Relaxed structures from a DFT study of rock-salt MgO with 2 Be for Mg in 16 formula units; one quasi-random cell, (001) film at +2% biaxial strain

They can include metastable forms, forms that only their symmetry keeps from distorting, and reference structures, such as a clean host or a free molecule. Many lattices were held, and may come from another functional. Learned potentials proposed many of the starting structures, and made any amorphous part.

A crystal, started in the rock salt structure (2 Be, 14 Mg and 16 O atoms), loosely relaxed in PBEsol while clamped as a (001) film:
32
Lattice="4.3234 4.2375 4.1144 4.2376 4.2939 -4.152 -4.3284 4.299 -4.157" pbc="T T T"
Mg -0.178 6.506 -6.239
O 2.059 6.625 -6.201
Be 2.448 8.175 -5.879
O 2.075 8.539 -4.34
O -2.168 4.435 -4.154
O 4.119 6.427 -4.166
O 4.211 10.751 -4.2
Mg 4.252 4.354 -4.113
O -0.248 6.37 -4.118
Mg 2.071 6.387 -4.131
Be -1.83 5.942 -3.708
O -0.191 4.235 -2.053
Mg 2.09 4.232 -2.056
O 4.112 4.284 -2.09
Mg 4.267 6.367 -2.15
Mg -0.021 6.471 -2.058
O 2.041 6.485 -2.112
Mg 2.112 8.62 -2.136
O 4.238 8.582 -2.125
Mg 4.182 4.293 -0.075
O 4.265 6.423 -0.071
Mg 6.406 6.392 -0.124
Mg 4.275 8.479 -0.068
O 6.342 8.558 -0.08
Mg 0.081 4.231 0.013
O 2.099 4.454 -0.022
Mg 2.115 6.491 -0.027
O 2.175 2.169 1.924
O 6.403 6.381 1.901
Mg 2.144 4.265 1.986
O 4.29 4.279 2.018
Mg 4.386 6.34 2.065

A crystal, started in the rock salt structure (2 Be, 14 Mg and 16 O atoms), relaxed in PBEsol while clamped as a (001) film:
32
Lattice="4.2832 4.2417 4.1132 4.2779 4.2897 -4.1508 -4.2882 4.2947 -4.1558" pbc="T T T"
O 2.021 6.627 -6.212
O 0.1 8.547 -6.226
Be 1.697 8.192 -5.912
O 2.037 8.541 -4.36
Mg 2.14 10.692 -4.303
O -2.123 4.432 -4.156
Mg 2.157 6.405 -4.156
O 4.181 6.439 -4.185
O -0.208 6.373 -4.133
Be -1.777 5.934 -3.709
O 2.145 10.682 -2.278
Mg 4.306 6.452 -2.166
O 4.275 8.571 -2.155
Mg 0.089 2.217 -2.064
Mg 2.152 4.238 -2.07
O 0.125 4.295 -2.109
Mg 0.046 6.399 -2.077
O 2.139 6.5 -2.13
Mg 2.127 8.625 -2.148
Mg 4.157 10.638 -2.145
Mg 0.074 4.245 -0.092
O 4.278 6.444 -0.081
O -0.014 6.457 -0.07
O 6.43 8.57 -0.103
Mg 0.029 0.072 -0.03
Mg 4.168 4.311 0.003
O 2.155 4.471 -0.036
Mg 2.135 6.507 -0.038
Mg 4.318 8.497 -0.032
O 2.163 2.172 1.91
Mg 2.141 4.271 1.969
O 4.289 4.305 2.02
